DFT results

crystal, case, method, remark, "log10 of the equilibrium fractional coverage by the intact molecule, ignoring reactions (250 °C)"
"TiN(111), with a full layer of O in the places of the next N, and H on one O in three, carrying the product of O-H* + Mo(NMe2)4 → O-Mo(NMe2)3* + HNMe2", "H2 adsorbed, 0.93 nm² slab cell, gas phase at 10 Pa", transition-state theory on rev-vdW-DF2//r2SCAN+rVV10, not checked against measurements; the precursor's own reaction is doubtful, -7.6